DFT results

Formula, Space group, System, Method, Remark, Result
the 180° domain wall on (10-10) in wurtzite Ga0.583Y0.417N, -, "the zigzag inversion boundary IDB*, one random arrangement of 216 sites", r²SCAN+rVV10, -, unit-cell parameter a in the single-domain state 3.461 Å; lattice parameter c of a single domain 5.287 Å
wurtzite Al0.67Sc0.33N with Ca on 8.33% of the cation sites and O on 8.33% of the anion sites, -, "stress-free, one quasi-random Al28Sc16Ca4N44O4 cell, single domain", LDA, not checked against measurements, "stress-form piezoelectric constant (e33) 2.70 C m⁻²; stress-form piezoelectric constant (e31) -0.78 C m⁻²; stress-form piezoelectric constant (e15) -0.33 C m⁻²; effective thin-film piezoelectric coefficient e31,f -2.84 C m⁻²"
antiparallel HfS2 bilayer undergoing an interlayer translation from the AbC AcB to the AbC BaC registry, -, "at -4% biaxial strain, sites lettered from the bottom, anions in capitals", LDA, the same calculation in r2SCAN+rVV10 missed its lab check, shear domain wall thickness in the FK model 5.03 nm
Ge dangling bond (backed by two Ge and one O) with P in place of the Ge near the interface of SiO2 on Ge(001), -, 0.6 Å into the Ge from interface 1, HSE, one site in one model; shallow levels aren't counted, equilibrium charge state for any Fermi level position in the Ge gap 0.00 e
rutile TiO2 with 2 Ti replaced by Ge in a supercell of 8 formula units, -, "one quasi-random cell, stress-free, space group P1, the ideal rutile cell's axes a ≤ b, single domain at 0 K and fixed strain", GGA-PBEsol, "the same calculation in r2SCAN+rVV10 missed its lab check; functionals disagree on whether it's polar; the cell is polar, so this may be a frozen ferroelectric's response; undoped rutile TiO2 comes out much too soft", lowest principal value of the static dielectric constant κ 73.6; middle eigenvalue of the static dielectric tensor 172; largest principal static dielectric constant 181
gaseous Rh(NH2)3⁻, -, anion of: triamidorhodium, ωB97M-V//ωB97X-D3(BJ), -, spin multiplicity of the ground state 2
Al3Sc, Pm-3m, "unsupported (100) film with a thickness of 1.02 nm, made, 5 atomic layers, both faces Al-terminated, with 6 Cl atoms/nm² adsorbed in an ordered layer on the top face", PBEsol on rescaled r²SCAN geometries, -, density of states at the Fermi energy per conductor atom 0.296 states/(eV atom)
gaseous CF3CH2CHF, -, -, ωB97M-V//ωB97X-D3(BJ), not checked against measurements, IE_ad 8.39 eV
clean Si(111)-2×2 with adatoms, -, "band of the bend of SiH bonded to four Si (2 modes per cell) at the reacting site after the step BH3(g) → BH2* + H* (at an adatom and the nearest rest atom (bare Si and bare Si)), 1.5 nm² cell", GGA-PBEsol, the product may have lower forms, intensity-weighted band centre (harmonic) 540 cm-1
electron-impact fragmentation of CoClBr2 gas into the cation CoBr2⁺ and the atomic anion Cl⁻, -, -, B2GP-PLYP-D3(BJ)//ωB97X-D3(BJ), not checked against measurements; a ground state's spin is unsure, thermochemical onset at 0 K 8.32 eV
"the aqueous conversion of [Fe(CH3S)(H2O)5]²⁺ (octahedral, sextet, ligand bound by 1 thiol S) to [Fe(CH3S)(H2O)6]²⁺ (pentagonal bipyramidal, sextet, ligand bound by 1 thiol S)", -, "balanced by liquid water; ligand, in any protonation state: methanethiolate", ωB97M-V/SMD//B3LYP-D4 with no outer waters, "not checked against measurements; a ligand is largely a radical, so the oxidation state is only formal", standard Gibbs energy difference (products − reactants) at 25 °C 38.7 kJ mol⁻¹
WCl5 on α-quartz SiO2(0001) with 9.7 geminal silanols per nm², -, "coverage 0.70 per nm², intact", ωB97M-V//r²SCAN+rVV10, the same calculation in r2SCAN+rVV10 missed its lab check, "adsorption energy, negative when adsorption is favourable -1.02 eV"